Computed values

Mg3Se2S (Cc), temperature: 300, mass of: Se, mass: 127.6 by Boltzmann equation in r2SCAN+rVV10, with Se's mass set to 127.6 => average lattice thermal conductivity at room temperature (BTE, r2SCAN) with the atomic mass of one element changed 9.48 W/(m K), lattice thermal conductivity along the most conductive direction at room temperature (BTE, r2SCAN, atomic mass of one element changed) 10.52 W/(m K), minimum over directions of the lattice thermal conductivity κ_l at room temperature from r2SCAN Boltzmann transport with mass substitution on one element 8.51 W/(m K), κ_L,max/κ_L,min at room temperature (r²SCAN, BTE, mass of one element modified) 1.24, orientationally averaged lattice thermal conductivity κ_l at room temperature with monoisotopic elements and mass substitution on one species (Peierls–Boltzmann equation, r2SCAN) 10.07 W/(m K), average phonon linewidth-to-frequency ratio at room temperature from the r2SCAN Boltzmann transport equation with the mass of one element modified 0.75 %
ordered Mg0.5Zn0.5TiO3 (R3), temperature: 300, mass of: Zn, mass: 24.3 by Boltzmann equation in r2SCAN, with Zn's mass set to 24.3 => average lattice thermal conductivity at room temperature (BTE, r2SCAN) with the atomic mass of one element changed 8.21 W/(m K), lattice thermal conductivity along the most conductive direction at room temperature (BTE, r2SCAN, atomic mass of one element changed) 8.54 W/(m K), minimum over directions of the lattice thermal conductivity κ_l at room temperature from r2SCAN Boltzmann transport with mass substitution on one element 7.55 W/(m K), κ_L,max/κ_L,min at room temperature (r²SCAN, BTE, mass of one element modified) 1.13, orientationally averaged lattice thermal conductivity κ_l at room temperature with monoisotopic elements and mass substitution on one species (Peierls–Boltzmann equation, r2SCAN) 8.27 W/(m K), average phonon linewidth-to-frequency ratio at room temperature from the r2SCAN Boltzmann transport equation with the mass of one element modified 2.29 %
NaZn2GaTe4 (I-42m), temperature: 300, mass of: Na, mass: 6.9 by Boltzmann equation in r2SCAN, with Na's mass set to 6.9 => average lattice thermal conductivity at room temperature (BTE, r2SCAN) with the atomic mass of one element changed 2.20 W/(m K), lattice thermal conductivity along the most conductive direction at room temperature (BTE, r2SCAN, atomic mass of one element changed) 2.28 W/(m K), minimum over directions of the lattice thermal conductivity κ_l at room temperature from r2SCAN Boltzmann transport with mass substitution on one element 2.06 W/(m K), κ_L,max/κ_L,min at room temperature (r²SCAN, BTE, mass of one element modified) 1.11, orientationally averaged lattice thermal conductivity κ_l at room temperature with monoisotopic elements and mass substitution on one species (Peierls–Boltzmann equation, r2SCAN) 2.23 W/(m K), average phonon linewidth-to-frequency ratio at room temperature from the r2SCAN Boltzmann transport equation with the mass of one element modified 2.76 %
scheelite-type CaWO4, temperature: 300, mass of: Ca, mass: 87.6 by Boltzmann equation in r2SCAN, with Ca's mass set to 87.6 => average lattice thermal conductivity at room temperature (BTE, r2SCAN) with the atomic mass of one element changed 2.80 W/(m K), lattice thermal conductivity along the most conductive direction at room temperature (BTE, r2SCAN, atomic mass of one element changed) 2.85 W/(m K), minimum over directions of the lattice thermal conductivity κ_l at room temperature from r2SCAN Boltzmann transport with mass substitution on one element 2.72 W/(m K), κ_L,max/κ_L,min at room temperature (r²SCAN, BTE, mass of one element modified) 1.05, orientationally averaged lattice thermal conductivity κ_l at room temperature with monoisotopic elements and mass substitution on one species (Peierls–Boltzmann equation, r2SCAN) 2.81 W/(m K), average phonon linewidth-to-frequency ratio at room temperature from the r2SCAN Boltzmann transport equation with the mass of one element modified 2.68 %